H-loss channel forming CH₃CCH₂⁻ in DEA to gaseous C₃H₆, parent molecule: propene by r2SCAN-D4//ωB97X-D3(BJ) (remark: not checked against measurements) -> thermodynamic energy threshold E_thr at 0 K 3.88 eV
gas-phase dissociative ionization e⁻ + Me2O → CH2OMe + H⁺ + 2 e⁻, parent molecule: dimethyl ether by r2SCAN-D4//ωB97X-D3(BJ) -> thermodynamic energy threshold E_thr at 0 K 17.47 eV
gas-phase dissociative ionization e⁻ + Zn(OMe) → Zn⁺ + OCH3 + 2 e⁻ by PBE0-D3(BJ)//ωB97X-D3(BJ) (remark: not checked against measurements) -> thermodynamic energy threshold E_thr at 0 K 10.38 eV
the gas-phase dissociative electron attachment e⁻ + Si(SiMe3)F3 → Si(SiMe3)F2 + F⁻ by PBE0-D3(BJ)//ωB97X-D3(BJ) (remark: not checked against measurements) -> thermodynamic energy threshold E_thr at 0 K 3.36 eV
electron-attachment-induced CO loss from gas-phase RuH₂(CO)₃ giving RuH₂(CO)₂⁻ by PBE0-D3(BJ)//ωB97X-D3(BJ) (remark: not checked against measurements) -> thermodynamic energy threshold E_thr at 0 K 0.20 eV
the gas-phase dissociative electron attachment e⁻ + C6H6 → Ph⁻ + H, parent molecule: benzene by B2GP-PLYP-D3(BJ)//ωB97X-D3(BJ) (remark: not checked against measurements) -> thermodynamic energy threshold E_thr at 0 K 3.71 eV
gas-phase dissociative electron attachment e⁻ + InMe3(PMe3) → InMe2(PMe3) + CH3⁻ by PBE0-D3(BJ)//ωB97X-D3(BJ) (remark: not checked against measurements) -> thermodynamic energy threshold E_thr at 0 K 2.77 eV
gas-phase electron-impact dissociative ionization e + GeCl₂(C₂H₄) → GeCl(C₂H₄)⁺ + Cl + 2e by r2SCAN-D4//ωB97X-D3(BJ) (remark: not checked against measurements) -> thermodynamic energy threshold E_thr at 0 K 10.80 eV
the gas-phase dissociative ionization e⁻ + TiOI2 → TiI2 + O⁺ + 2 e⁻ by CCSD(T)//ωB97X-D3(BJ) (remark: not checked against measurements; a large triples correction) -> thermodynamic energy threshold E_thr at 0 K 20.29 eV
gas-phase electron-impact dissociative ionization e + PtOF → PtO⁺ + F + 2e by r2SCAN-D4//ωB97X-D3(BJ) (remark: not checked against measurements; a ground state's spin is unsure) -> thermodynamic energy threshold E_thr at 0 K 13.97 eV
gas-phase dissociative electron attachment e⁻ + AlH2(SiMe3) → AlH(SiMe3)⁻ + H by ωB97M-V//ωB97X-D3(BJ) (remark: not checked against measurements) -> thermodynamic energy threshold E_thr at 0 K 2.24 eV
electron-attachment-induced NiPr₂ loss from gas-phase SiF₂(NiPr₂) giving SiF₂⁻ by ωB97M-V//ωB97X-D3(BJ) (remark: not checked against measurements) -> thermodynamic energy threshold E_thr at 0 K 1.62 eV
gas-phase reaction e + WO₂F → WO₂ + F⁺ + 2e by PBE0-D3(BJ)//ωB97X-D3(BJ) (remark: not checked against measurements) -> thermodynamic energy threshold E_thr at 0 K 23.62 eV
dissociative ionization of gaseous CF₃CH₂OH by electron impact to give CF₃ + CH₂OH⁺ + 2 e⁻, parent molecule: 2,2,2-trifluoroethanol by CCSD(T)//ωB97X-D3(BJ) -> thermodynamic energy threshold E_thr at 0 K 11.62 eV
the gas-phase dissociative electron attachment e⁻ + AlH(OH2) → Al(OH2)⁻ (rearranged) + H by PBE0-D3(BJ)//ωB97X-D3(BJ) (remark: not checked against measurements; a structure keeps a stray imaginary mode) -> thermodynamic energy threshold E_thr at 0 K 0.26 eV
electron-attachment-induced OH loss from gas-phase BF(OH)₂ giving BF(OH)⁻ by PBE0-D3(BJ)//ωB97X-D3(BJ) (remark: not checked against measurements) -> thermodynamic energy threshold E_thr at 0 K 5.56 eV